AlCd₃ [P4/mmm] | PBE+SOC | DOS near EF (about ±0.2 eV) 0.338 states/eV per atom
Al₂GaInO₆ [P-3m1] | LDA | mean atomic volume 10.0 Å3/atom
Hf₂SrBaO₆ [P4/mmm], -1% biaxial strain in the (001) plane | revTPSS | electron band mass 0.47 mₑ
Ga₂SeS [P6₃mc], +2% uniaxial strain along [1-100], other dimensions held | HSE06@PBE | calculated Eg^dir 1.771 eV
Mn₂SeTe [P-4m2] | MACE-MPA-0 (machine-learned potential) (remark: not the ground state) | frequency of the lowest Γ-point optical mode (negative values denote imaginary frequencies) 57.47 cm-1
W₂CrCN₂ [Amm2] | PBEsol | D_calc 13.45 g/cm3 | average distance from each atom to its closest neighbor 2.122 Å | unit-cell edge length a 2.770 Å | b-axis length 2.820 Å | cell parameter along the c axis 14.53 Å | average of the 6 shortest interatomic distances from the Cr site 2.104 Å
AgNaCl₂ [R-3m] | HSE06@PBE | calculated bandgap 3.98 eV
Pt2Cu3 [P63/mmc] | PET-OMat-S (machine-learned potential) | mean atomic volume 16.1 Å3/atom
Bi2RuFeO6 [R3] | r2SCAN (remark: doubtful: it includes the strain energy of another functional's geometry) | ΔHf -1.27 eV atom⁻¹
Zn₄CdSe₅ [I-4m2], -2% biaxial strain in the (100) plane | PBEsol | cell parameter along the c axis 28.21 Å | D_calc 5.562 g/cm3 | average distance from each atom to its closest neighbor 2.441 Å | minimum first-shell coordination distance d_min of Se 2.418 Å | maximum first-shell Se–neighbour separation r_max 2.596 Å | lattice strain Δd/d0 of the (100) planes 1.750 %
LuScAl2O6 [R32] | PBE | D_calc 6.217 g/cm3 | average distance from each atom to its closest neighbor 1.939 Å | unit-cell edge length a 5.211 Å | cell parameter along the c axis 12.60 Å | average of the 3 shortest interatomic distances from the Sc site 2.071 Å
cubic lithium bismuthide, -1.5% uniaxial strain along [111] | r2SCAN | electron band mass 0.33 mₑ